First-principles data

Crystal & Symmetry & Case & observed & Method & Result \\
\hline
trigonal Ag2PtY3(10-10) & No. 164 & - & - & r²SCAN & work function Φ 3.32 eV \\
monoclinic Mn3Ni2O8 & No. 12 & - & - & r2SCAN+U & bulk modulus K 157 GPa \\
Ba11W4O23 & P1 & - & - & HSE06 & ΔH_f -2.73 eV/atom \\
tetragonal La3Si(100) & No. 86 & - & - & PBEsol & work function Φ 2.84 eV \\
Sc4As2O & I4/mmm & (110) surface & - & r2SCAN+rVV10 & surface energy per unit area 1.18 J/m2 \\
cubic thorium hexaboride & No. 221 & - & formation enthalpy = -66 kcal/mol, or -0.409 eV/atom (cubic, D2_1 type, 298 K) & r²SCAN & ΔH_f -0.53 eV/atom \\
cubic Mg2BiO4 & No. 227 & - & - & r2SCAN, an upper bound & polar well depth 0.0 meV per atom; energy barrier for polarization reversal 0.0 meV per atom \\
monoclinic RuBiTe & No. 14 & - & - & r2SCAN+rVV10 & ΔH_f -0.20 eV/atom \\
rhombohedral ZrLi2TeO6 & No. 146 & - & - & an optimally tuned hybrid (PBE-based) & tuned short-range Hartree–Fock exchange fraction 26.4 %; second central moment of the Wannier function used in the tuning procedure 1.40 Å² \\
TiNi2Rh & P4/mmm & - & - & r²SCAN & density 9.03 g/cm^3; formation energy ΔE_cp relative to the most competing phases -13 meV per atom; E_coh 5.41 eV/atom; electronic density of states at the Fermi level N(E_F) 0.46 per eV per atom \\
monoclinic Fe4Sm3LaO12(100) & No. 6 & - & - & r2SCAN+U & surface energy per unit area 1.41 J/m2 \\
tetragonal AcNaS2 & No. 141 & - & - & r2SCAN+rVV10 & shear modulus G 25 GPa; Young's modulus E 64 GPa \\
rhombohedral Zr2CN & No. 166 & - & - & r²SCAN & shear modulus G 177 GPa; Young's modulus E 428 GPa \\
orthorhombic ZrCu2Tl2Te4 & No. 21 & - & - & DD-r2SCANH with spin-orbit coupling & energy by which the lowest direct gap exceeds the band gap with the DD-r2SCANH functional 0.31 eV \\
silicon(111) & - & - & surface energy = 1.23 J/m² ((111) face, near liquid nitrogen temperature) & r²SCAN & surface energy per unit area 1.77 J/m2 \\
monoclinic NaGeSbO5 & No. 15 & - & - & r²SCAN & shear modulus G 53 GPa; Young's modulus E 136 GPa \\